Crystal; Space group; Theory; Remark; Energy of formation [eV per atom]
BaSnS3; No. 62; MS0; doubtful: it includes the strain energy of another functional's geometry; -1.2
yttrium indium oxide; No. 185; optB88-vdW; doubtful: it includes the strain energy of another functional's geometry; -2.9
CaPd2Sn; No. 194; r²SCAN+D3(BJ)-ATM; -; -0.8
Ca3RuFe2O9; No. 164; OFR2; doubtful: it includes the strain energy of another functional's geometry; -2.0
Ag3Br2Cl3; Cm; HSE06 hybrid DFT; doubtful: it includes the strain energy of another functional's geometry; -0.4
RuRh2Ga3; No. 164; HSE06 hybrid DFT; -; -0.8
V3C; Cmcm; HSE06 hybrid DFT; doubtful: it includes the strain energy of another functional's geometry; -0.5
Ba3Au4Cu2; No. 12; SOGGA; doubtful: it includes the strain energy of another functional's geometry; -0.4